Calculated properties

formula	symmetry	system	method	remark	result
amorphous In-Ga-Zn oxide (In:Ga:Zn = 4:2:3)	-	O atom (neighbours Zn at 1.95 Å (which has 4 O), Zn at 1.97 Å (5 O), In at 2.29 Å (6 O), In at 2.52 Å (5 O)), defect-free, quenched sample 4, 1 eV broadening, energy scale calibrated to ZnO's measured peak	r2SCAN with a full core hole	not checked against measurements; a learned potential made the glass	X-ray absorption cross-section σ at O K-edge peak 1 of 2 0.88 Mb; X-ray absorption cross-section σ at the 2nd of 2 O K-edge peaks 0.90 Mb
cubic W	Im-3m	unsupported (110) film with a thickness of 0.67 nm, made, 3 atomic planes, ordered array of 7 Cl adatoms per nm² on the upper surface, at 300 K, current flow in the [001] direction	r2SCAN	not checked against measurements; the adsorbed atoms are so close that they probably repel and overlap	ballistic Landauer conductance per unit width at μ − EF = -0.2 eV 7.84 G₀/nm; ballistic Landauer conductance per unit width at μ − EF = -0.1 eV 7.87 G₀/nm; ballistic Landauer conductance per unit width at μ − EF = +0.1 eV 8.21 G₀/nm; ballistic Landauer conductance per unit width at μ − EF = +0.2 eV 7.90 G₀/nm